monoclinic ordered Sn0.5Ge0.5S0.5Te0.5 [Pm, #6], ultrathin sheet, layer number N = 1 by SCAN+rVV10 (remark: doubtful) => ionisation energy 4.8 eV
orthorhombic TaCuRb2S4 (100) [Fddd, #70], thickness t = 5.5 Å by DFT-HSE06 => ionisation energy 4.7 eV
rhombohedral Sn2Pb3STe4 (11-20) [R3m, #160], thickness t = 6.7 Å by DFT-HSE06 => ionisation energy 4.7 eV
ordered Hf0.5Zr0.5S2, neutral missing zirconium atom in a sheet, calculated in a cell of 24 atoms by r2SCAN+D3(BJ)-ATM => ionisation energy 6.6 eV
HfPdSi [P21/m], (010) surface, 3.9 Å film by HSE12s => ionisation energy 4.7 eV
rhombohedral SrBaNCl (11-20) [R3m, #160], thickness t = 7.9 Å by DFT-r2SCAN => ionisation energy 2.3 eV
tetragonal Be2SrP2 (100) [I4/mmm, #139], thickness t = 9.1 Å by DFT-PBEsol => ionisation energy 4.0 eV
tetragonal Li2PtF6 (lithium hexafluoroplatinate(IV)) [P4_2/mnm, #136], (100) facet, thickness t = 9.3 Å by mTASK => ionisation energy 7.8 eV
tetragonal CoFeCaC2 (100) [I-4m2, #119], thickness t = 6.8 Å by r2SCAN+rVV10 => ionisation energy 4.4 eV
Cs5AgBr4 [I4/mmm], (110) surface, 14.5 Å film by DFT-PBEsol => ionisation energy 3.6 eV
tetragonal SnAg2CaS4 (100) [I-42m, #121], thickness t = 15.3 Å by vdW-DF2 => ionisation energy 6.0 eV
rhombohedral KFrCl2 (11-20) [R-3m, #166], thickness t = 4.7 Å by r2SCAN+D3(BJ) => ionisation energy 6.1 eV